Calculated properties

As measured, Cl2 Nb1 O1 (C2) has a formation enthalpy of -185 kcal/mol (298 K). At the r2SCAN level, Cl2 Nb1 O1 (C2/c) shows an energy of formation of -2.08 eV per atom. At the r2SCAN level, Eu2 Li1 Pt3 (R-3m) shows an energy of formation of -0.96 eV per atom. According to HSEsol, As1 Na1 Sn1 (P63mc) has an energy of formation of -0.37 eV per atom. According to r²SCAN+rVV10, La2 Pd1 Se4 (Pna21) has an energy of formation of -1.78 eV per atom. Experimentally, KBF4 (Pnma) has a formation enthalpy of -1881.5 kJ/mol (298 K). At the r2SCAN level, avogadrite (KBF4) (Pnma) shows an energy of formation of -3.25 eV per atom. Experiment gives BeF2 (quartz type, P3121) a formation enthalpy of -1026.8 kJ/mol (298 K). At the PBEsol level, BeF2 (I-4) shows an energy of formation of -3.22 eV per atom. At the r2SCAN level, EuSi(PO4)2 (P-4) shows an energy of formation of -2.63 eV per atom. At the PBE level, Br2 Cl1 Ga3 S3 (P21) shows an energy of formation of -0.83 eV per atom. At the r²SCAN+rVV10 level, YBiCl6 (P-6) shows an energy of formation of -1.96 eV per atom. At the r2SCAN level, Ti5Be4Zn (P4/mmm) shows an energy of formation of -0.17 eV per atom. According to r2SCAN, Os3RhSi4 (R3) has an energy of formation of -0.42 eV per atom. According to r2SCAN, ReCoOsIr5 (P4/nmm) has an energy of formation of -0.03 eV per atom. At the r2SCAN level, Ac1 F4 Na1 (P3) shows an energy of formation of -4.00 eV per atom. At the r2SCAN level, KMn2H5 (I222) shows an energy of formation of 0.01 eV per atom. At the r²SCAN+rVV10 level, Cu1 F4 Sr1 (I4/mcm) shows an energy of formation of -3.08 eV per atom. According to r2SCAN, Ba1 Cd1 H4 (Cc) has an energy of formation of -0.30 eV per atom.